Task: estimate the DFT (PBEsol) result for a neutral H_i center in ScHfPt6 [P4/mmm, no. 123] (32 atoms/cell).
Answer: largest displacement of a host atom 0.055 Å

Q: What does r2SCAN meta-GGA give for a Ga_Mg center in MgCu2SiS4 [Pmn2_1, no. 31] (1 of 4 replaced)?
A: The unit cell dimension a is 7.629 Å, the b-axis length is 6.369 Å, the unit-cell parameter c is 6.154 Å, the mean distance between the dopant and its 4 nearest neighbours is 2.501 Å and the volume change per atom is 0.283 %.

Q: What does HSE06 hybrid DFT give for Hf4NbMoC4N2 [C2, no. 5]?
A: The enthalpy of formation is -0.87 eV per atom.

Q: What does r2SCAN meta-GGA give for a neutral V_Al center (5-fold site) in SrAgAl6 [P4/mmm, no. 123] (32 atoms/cell)?
A: The average outward relaxation of the first-neighbor shell around the defect is -0.142 Å and the largest displacement of a host atom is 0.166 Å.

Q: What does DD-RSH-CAM give for titanium(II) chloride [Fmm2, no. 42]?
A: The calculated widest band gap in the vicinity of the Fermi level is 1.235 eV and the calculated HOMO-LUMO gap is 1.235 eV.

Task: estimate the PET-OMat-S+D3(BJ) (machine-learned potential) result for Bi2Sb2S3Te3 [Pm, no. 6].
Answer: Voigt–Reuss–Hill shear modulus 16.04 GPa, Hill-averaged Young's modulus 41.10 GPa and VRH Poisson's ratio 0.281

Q: What does r2SCAN meta-GGA give for BaGa3 [P6_3/mmc, no. 194]?
A: The enthalpy of formation is -0.43 eV per atom.

Task: estimate the r2SCAN meta-GGA result for ZrGeSiN4 [I2_12_12_1, no. 24].
Answer: unit cell dimension a 6.027 Å, b-axis length 7.076 Å and unit-cell parameter c 7.343 Å

Task: estimate the PBEsol+DMFT result for a (110) slab of Ta5Fe [P4/mmm, no. 123] (film 4.5 angstroms in thickness).
Answer: largest paramagnetic-state d-shell local moment at long times 0.334 μ_B, instantaneous d-shell moment (maximum over sites) 1.794 μ_B and quasi-particle mass in units of the bare band mass 1.084

Task: estimate the HSE06 hybrid DFT result for Zr6AlTe2 [P31m, no. 157].
Answer: density of states N(E) averaged over approximately E_F ± 0.4 eV 0.602 states/eV per atom

Task: estimate the HSEsol result for the (001) surface of Cr3Mn4 [I4/mmm] (9.7 Å film).
Answer: calculated band-gap energy 0.00 eV

Task: estimate the r2SCAN meta-GGA result for a Zn_In center (site 2 of 5) in NiAg8In5 [Amm2, no. 38] (dopant: Zn, 10%).
Answer: density of states N(E) averaged over approximately E_F ± 0.4 eV 0.330 states/eV per atom

Q: What does DFT (PBEsol) give for a Mg_Nb center in A15 triniobium aluminide (1 of 24 replaced)?
A: The substitution energy is 0.50 eV.

Q: What does r2SCAN meta-GGA give for a (010) film of Ag2AlF5 (about 14 Å thick (on the ordered crystal's own axes))?
A: The electron affinity χ is 5.72 eV.

Task: estimate the r2SCAN+SOC result for Ba4Sr2Ca3 [C2/m].
Answer: density of states N(E) averaged over approximately E_F ± 0.2 eV 1.508 states/eV per atom

Q: What does PET-OMat-S (machine-learned potential) give for Sn5Pb3Se8 [Cm, no. 8] (remark: doubtful: it includes the strain energy of another functional's geometry)?
A: The enthalpy of mixing ΔH_mix from the Pnma end members SnSe and PbSe is 17.73 meV atom⁻¹.

Task: estimate the SCAN+rVV10 result for a (110) slab of Cs2TcBr6 [Fm-3m, no. 225] (film 14.8 angstroms in thickness).
Answer: WF 5.56 eV

Q: What does SevenNet-l3i5 (machine-learned potential) give for a neutral V_Ni center in Fe2Pd9Ni [P4/mmm, no. 123] (48-site supercell, all Δμ = 0 relative to the elemental phases)?
A: The ΔE_f is 0.65 eV.

Q: What does DFT (PBEsol) give for a (11-20) slab of HfCu2 [P6/mmm, no. 191] (film 10.6 angstroms in thickness)?
A: The surface energy γ is 2.25 J/m^2.

Q: What does HISS give for La12AgAl3 [P4/mmm, no. 123]?
A: The density of states N(E) averaged over approximately E_F ± 0.4 eV is 0.977 states/eV per atom.

Task: estimate the HISS result for the (100) surface of Ti6C2N [P42/mnm] (7.4 Å film) (remark: doubtful: it includes the strain energy of another functional's geometry).
Answer: surface energy γ 3.02 J/m^2

Task: estimate the DFT (PBEsol) result for a neutral V_Zn center in Y6RhZn [C2/m, no. 12] (32 atoms/cell).
Answer: density of states N(E) averaged over approximately E_F ± 0.4 eV 1.216 states/eV per atom

Q: What does DFT-LDA give for a Ru_Fe center in CsCl-type iron monoaluminide (1 of 16 replaced)?
A: The density of states N(E) averaged over approximately E_F ± 0.4 eV is 1.252 states/eV per atom, the spin polarization P close to the Fermi level is -53.23 %, the net spin magnetic moment per cell is 10.62 μ_B and the largest single-site spin moment (m_max) is 0.821 μ_B.

Task: estimate the AM05 result for SrScAgTe3 [P21/m].
Answer: electron effective mass m* 0.49 m_0